Ga2AsN (space group P-4m2) by PBEsol -> cell parameter a 3.598 Å, c lattice constant 5.069 Å
ordered Ge0.5Si2.5N4 (space group I-4), O-for-N substitution (next to 1 Ge and 2 Si), 1 of 16 replaced by PBEsol -> cell parameter a 6.516 Å, c lattice constant 6.615 Å, mean dopant–neighbour distance over the 3 closest atoms 1.879 Å, ΔV_atom/V_atom 1.522 %